Simulation summary

r²SCAN gives Cd2SeS (Pmn21) an average volume per atom of 27.2 Å³/atom.

GGA-PBEsol gives sodium octafluoroprotactinate(V) (Na3PaF8) (I4/mmm) (+2.4% uniaxial strain along [001], other dimensions held) a lowest optical phonon frequency at Γ (imaginary shown as negative) of 36.07 cm^-1, a ⟨ε_∞⟩ of 2.246, a direction-averaged n(0) of 1.499 and a birefringence Δn (n_e − n_o) of -0.011.